DFT results

- LiPb2GaBr6 (R3): r2SCAN+rVV10 calculated direct gap Eg,dir with spin-orbit coupling included 2.10 eV